According to r2SCAN, Li2TcGaH6 (lithium technetium gallium hydride) [Cm] has an electric field gradient (EFG) Vzz at lithium nuclei of 0.21 ×10²¹ V/m², an asymmetry parameter of the electric field gradient at Li of 0.50, a magnitude of e²qQ/h at the Li site of 0.207 MHz, a highest NQR transition frequency for Li of 0.108 MHz, an electric field gradient (EFG) Vzz at technetium nuclei of 4.30 ×10²¹ V/m² and an asymmetry parameter of the electric field gradient at Tc of 0.63. At the r2SCAN level, BaLa5In3 intermetallic [P-62m] shows an electric field gradient (EFG) Vzz at barium nuclei of 9.51 ×10²¹ V/m², an asymmetry parameter of the electric field gradient at Ba of 0.00, a magnitude of e²qQ/h at the Ba site of 54.2 MHz and a highest NQR transition frequency for Ba of 27.1 MHz. At the r2SCAN level, InV3O9 (indium vanadium oxide) [C2/c] shows an electric field gradient (EFG) Vzz at indium nuclei of -1.90 ×10²¹ V/m², an asymmetry parameter of the electric field gradient at In of 0.33, a magnitude of e²qQ/h at the In site of 35.5 MHz and a highest NQR transition frequency for In of 5.87 MHz. According to r2SCAN, Sc2Pt9In intermetallic [P4/mmm] has an electric field gradient (EFG) Vzz at scandium nuclei of -0.10 ×10²¹ V/m², an asymmetry parameter of the electric field gradient at Sc of 0.00, a magnitude of e²qQ/h at the Sc site of 0.558 MHz, a highest NQR transition frequency for Sc of 0.120 MHz, an electric field gradient (EFG) Vzz at indium nuclei of 1.57 ×10²¹ V/m² and an asymmetry parameter of the electric field gradient at In of 0.00.